| compound | symmetry | theory | result |
|---|---|---|---|
| Nb3O24P6Ta | R3 | r²SCAN | mean Ta Bader volume 8.9 Å³; mean Nb Bader volume 9.8 Å³; mean P Bader volume 2.8 Å³; mean O Bader volume 16.5 Å³ |
| AuCs3Se | P2_1/m | r2SCAN+rVV10 | mean Cs Bader volume 39.8 Å³; mean Au Bader volume 37.4 Å³; mean Se Bader volume 47.9 Å³ |
| SrHo2CuO5 | Pnma | r2SCAN+U | mean Sr Bader volume 17.4 Å³; mean Ho Bader volume 12.4 Å³; mean Cu Bader volume 9.6 Å³; mean O Bader volume 13.1 Å³ |
| C10H14S2 | C2/c | r2SCAN+rVV10 | mean C Bader volume 10.5 Å³; mean H Bader volume 6.4 Å³; mean S Bader volume 25.7 Å³ |
| CsKSeSiTe2 | C2/m | r2SCAN+rVV10 | mean Cs Bader volume 41.1 Å³; mean K Bader volume 23.8 Å³; mean Si Bader volume 13.7 Å³; mean Te Bader volume 51.7 Å³; mean Se Bader volume 48.0 Å³ |
| AcNbO6V | C2 | r2SCAN+U | mean Ac Bader volume 22.5 Å³; mean Nb Bader volume 8.9 Å³; mean V Bader volume 6.8 Å³; mean O Bader volume 14.6 Å³ |
| AlB3EuO7 | Cmme | r²SCAN | mean Eu Bader volume 17.0 Å³; mean Al Bader volume 3.3 Å³; mean B Bader volume 1.2 Å³; mean O Bader volume 11.7 Å³ |
| GdHoO2Se | P3m1 | r²SCAN | mean Gd Bader volume 15.3 Å³; mean Ho Bader volume 14.1 Å³; mean O Bader volume 14.2 Å³; mean Se Bader volume 29.6 Å³ |
| AsCa2Pd4Sb3 | P-4m2 | r²SCAN | mean Ca Bader volume 15.0 Å³; mean Pd Bader volume 22.0 Å³; mean Sb Bader volume 25.8 Å³; mean As Bader volume 22.3 Å³ |
| AgAlTa | P2_1/m | r²SCAN | mean Ta Bader volume 18.6 Å³; mean Ag Bader volume 18.8 Å³; mean Al Bader volume 12.8 Å³ |
| ScSi4TiZr4 | P4/m | r²SCAN | mean Sc Bader volume 12.1 Å³; mean Zr Bader volume 16.5 Å³; mean Ti Bader volume 13.8 Å³; mean Si Bader volume 22.7 Å³ |
| Pd5GaSb | P4/mmm | r²SCAN | mean Pd Bader volume 16.9 Å³; mean Ga Bader volume 12.2 Å³; mean Sb Bader volume 18.8 Å³ |